{"compound": "BeCN₂", "space_group": "I4̄2d", "method": "r2SCAN", "remark": "without LO-TO splitting", "highest zone-center phonon frequency [cm-1]": 2164}
{"compound": "Sr₂Ti₃O₈", "space_group": "C2/m", "method": "r2SCAN", "strongest infrared line [cm-1]": 186, "strongest infrared line's intensity [km/mol]": 3021, "total infrared intensity [km/mol]": 16533, "highest polar longitudinal frequency [cm-1]": 744}